compound  symmetry  system  functional  remark  calculated smallest valence-to-conduction band gap at the same k-point [eV]  measured
KRhSe2  R3m  (11-20) surface, 5.7 Å film  WC  doubtful: the gap is so narrow that the bands may be crossed or inverted  0.126  -
GaRhSe₃  P2₁/m, #11  -  sX-LDA  doubtful: differences from other cells or methods may come from unequal k-meshes, smearings or other settings  1.514  -
SnPb₂STe₂  P3̄m1, #164  -  HSEsol  -  0.634  -
HfZrPtSe6  Cm  sheet, 2 layers  HSE12+SOC  -  1.399  -
SrMgSn  Pnma  (100) surface, 16.2 Å film  HSE06  -  0.175  -
HgSe  Pmmn, #59  -  TASK  -  0.294  HgSe (F-43m): band gap 0.0 eV (zero-gap material)
AcSCl  F-43m  (110) surface, 22.1 Å film  HSE06  -  4.178  -
LiSbS  P2₁/m, #11  (100) surface plane, 8.8 Å thick film  HSE06  -  1.138  -